First-principles data

When FeRh5Ir2 (I4/mmm) is calculated with r2SCAN, the formation energy is -0.05 eV/atom.

When ErCo3B2 (P6/mmm) is calculated with r2SCAN, the formation energy is -0.45 eV/atom.

We ran r2SCAN on Nb3Rh4In (Pmma) and found that its formation energy is -0.44 eV/atom.

When CoNi (R-3m) is calculated with r2SCAN, the formation energy is 0.01 eV/atom.

When La2YbSnO6 (R-3) is calculated with r2SCAN, the formation energy is -3.07 eV/atom.

When SrCuF6 (P-1) is calculated with r2SCAN, the formation energy is -2.43 eV/atom.

When CuGaCrSe4 (P4122) is calculated with r2SCAN, the formation energy is -0.56 eV/atom.

When KTl3Ce2Se6 (C2/m) is calculated with r²SCAN+rVV10, the formation energy is -1.28 eV/atom.

We ran r2SCAN on La2Ru2Sn2N (C2/m) and found that its formation energy is -0.70 eV/atom.

When Cs4Rb2BiSb (P-6m2) is calculated with r²SCAN+rVV10, the formation energy is -0.54 eV/atom.

When Pt4GaBi5 (C2/m) is calculated with r2SCAN, the formation energy is -0.25 eV/atom.

We ran r2SCAN on NiCu4Zn5 (P4/mmm) and found that its formation energy is -0.13 eV/atom.

When VNiPd (Imm2) is calculated with r2SCAN, the formation energy is -0.22 eV/atom.

When Na2PuO3 (C2/c) is calculated with r²SCAN+U, the formation energy is -2.63 eV/atom.

We ran r²SCAN+rVV10 on Sr4Sn2Se9 (Pbam) and found that its formation energy is -1.47 eV/atom.

When Sr2Pd2Pt (C2/c) is calculated with r2SCAN, the formation energy is -0.69 eV/atom.